{"compound": "initially clean Ag(111) after adsorption of 3.5 N atoms per nm²", "system": "simulation cell with a 0.86 nm² cross-section parallel to the surface", "method": "r2SCAN+rVV10", "remark": "a rebuilt layer, which a real surface needn't reach; from a provisional projection", "mean ICOHP for N-Ag pairs where the added N binds to 4 Ag [eV]": -2.40, "mean nitrogen–silver bond order (ICOBI) for added nitrogen bound to 4 Ag": 0.37}